First-principles data

Within r2SCAN meta-GGA, MgPtZn2 (I4/mmm, no. 139) (remark: metallic, and in good metals electrons carry most of the heat) is found to have an electronic thermal conductivity κ_e at 300 K estimated using the Wiedemann-Franz law of 94 W/mK, a bulk/shear modulus ratio of 2.39, a v_l of 4.43 km s⁻¹, a transverse elastic wave velocity v_t of 2.30 km s⁻¹, an average sound velocity of 2.57 km s⁻¹, a Debye temperature T_D of 313 K and a minimum lattice thermal conductivity of 0.84 W/mK.
U2Ti (P6/mmm, no. 191) was studied in r2SCAN meta-GGA (remark: metallic, and in good metals electrons carry most of the heat), where its electron thermal conductivity at 300 K via the Wiedemann–Franz relation (PBEsol including spin–orbit interaction) equals 11 W/mK, its bulk/shear modulus ratio equals 1.00, its v_l equals 4.49 km s⁻¹, its transverse elastic wave velocity v_t equals 2.94 km s⁻¹, its average sound velocity equals 3.22 km s⁻¹, its Debye temperature T_D equals 365 K and its minimum lattice thermal conductivity equals 0.84 W/mK.
Within r2SCAN meta-GGA, Ti2NbSn (Cmcm, no. 63) (remark: metallic, and in good metals electrons carry most of the heat) is found to have an electronic thermal conductivity κ_e at 300 K estimated using the Wiedemann-Franz law of 11 W/mK, a bulk/shear modulus ratio of 2.25, a v_l of 5.55 km s⁻¹, a transverse elastic wave velocity v_t of 2.93 km s⁻¹, an average sound velocity of 3.27 km s⁻¹, a Debye temperature T_D of 372 K and a minimum lattice thermal conductivity of 0.92 W/mK.
SmNi2As2 (P4/nmm, no. 129) was studied in r2SCAN meta-GGA (remark: metallic, and in good metals electrons carry most of the heat), where its electronic thermal conductivity κ_e at 300 K estimated using the Wiedemann-Franz law equals 25 W/mK, its bulk/shear modulus ratio equals 2.39, its v_l equals 4.91 km s⁻¹, its transverse elastic wave velocity v_t equals 2.54 km s⁻¹, its average sound velocity equals 2.85 km s⁻¹, its Debye temperature T_D equals 335 K and its minimum lattice thermal conductivity equals 0.87 W/mK.